DFT results

compound  symmetry  case  functional  remark  result
InO7Si2Y  C2, monoclinic  -  PBEsol  -  mean electron effective mass 0.46 electron masses
Co3CuTi4  Pmmm, orthorhombic  +3% shear strain between [100] and [010]  MVS  -  net magnetic moment 0.21 μB per atom
AgInMn2Te4  I-42m, tetragonal  +1.5% biaxial strain in the (001) plane  DD-RSH-CAM  -  net magnetic moment 0.00 μB per atom
Ba2SmZrO6  C2/m  -  PBEsol  -  formation energy -3.07 eV per atom
In2La3Zn  P4/mmm, tetragonal  +1.5% biaxial strain in the (001) plane  PET-MAD-S 1.6 (machine-learned potential)  without LO-TO splitting  highest zone-center phonon frequency 113 cm⁻¹
ordered Sc0.25Ga0.25Al0.5N  Cm, monoclinic  -1% uniaxial strain along [001]  PBEsol  -  volume 11.6 Å³ per atom
O3Sr  Aea2, orthorhombic  -  PBEsol  -  mean electron effective mass 1.26 electron masses
Ba2Mg2SeS3  Pmm2  +2% uniaxial strain along [001], other dimensions held  r²SCAN  -  energy relative to the unstrained cell 2.940 meV/atom; uniaxial stress, positive in tension 1.731 GPa